We ran rev-vdW-DF2 on Ir(211) with adsorbed CF3 and found that its net charge of the adsorbed species by Bader analysis is -0.36 e, its ΔΦ (after minus before adsorption) at one adsorbate per 1.09 nm² is 0.35 eV and its wavenumber of the stiffest harmonic adsorbate mode is 1056 1/cm.
When cleavage of the CoH2–F bond in gas-phase CoH2F is calculated with B2GP-PLYP-D3(BJ)//ωB97X-D3(BJ) (remark: not checked against measurements; a ground state's spin is unsure; a species has a lower, rearranged form), the bond dissociation energy D_0 is 3.35 eV.
We ran RPBE on rescaled r2SCAN geometries on cleavage through a sheet of Ga on Cu sites in the (111) plane of Cu (space group Fm-3m) (4.52 Ga per nm² or 1 per 4 primitive cells of the plane, neutral cell, cut between atomic planes 2.06 Å apart) (remark: the same calculation in r2SCAN missed its lab check) and found that its change in relaxed ideal work of fracture per Ga atom (energy at the new surface minus that in the bulk, negative if embrittling) is -0.42 eV and its relative change in relaxed W_sep vs. the pure crystal is -13.0 %.
We ran DD-r2SCAN + one-dimensional multiphonon theory with HSE06 coupling on Cd_Si in β-Si3N4 (space group P63/m) (N↑ − N↓ equivalent to 1 μB at q = -1 and 0 μB at q = -2) (remark: from an extrapolated curve; such values missed their lab check badly, and real capture can be far faster) and found that its direct MPE hole capture cross section at 300 K (initial charge -2) is 2e-16 cm².